First-principles data

amorphous InGaZnO4 (cooled at 270 K/ps), H atom (neighbours Ga at 1.62 Å (which has 3 O), In at 2.14 Å (4 O); nearest O at 2.78 and 2.81 Å) at an O vacancy holding one H (charge 0; as H on metal; the missing O was bonded to 2 In and 1 Ga; nearest metals Ga at 1.7 Å, In at 2.3 Å, In at 3.3 Å, Ga at 3.5 Å and Zn at 3.7 Å) | LAK on r2SCAN geometries (remark: a learned potential made the glass; this form is never the stable one in HSE06) | net s spin on the atom (in its PAW sphere) 0.004 electrons
isolated neutral Y–Xe diatomic system, lowest potential curve found, separated-atom asymptote set to zero | scalar-relativistic MP2 (remark: not checked against measurements) | interaction energy (2.8 Å apart) 0.711 eV | interaction energy (3 Å apart) 0.402 eV | interaction energy (3.25 Å apart) 0.211 eV | interaction energy (3.5 Å apart) 0.112 eV | interaction energy (3.75 Å apart) 0.053 eV